DFT results

When rhombohedral Pd6Te5Se (R32) is calculated with GGA-PBEsol, the volume is 20.5 Å³ per atom. When a nanosheet of rhombohedral BiSbBr6 (R3) (2-layer) is calculated with PBE+D3(BJ), the mean distance to the nearest neighbour is 2.836 Å, the height between the outermost atoms is 9.730 Å and the mean spacing of the layers is 6.410 Å.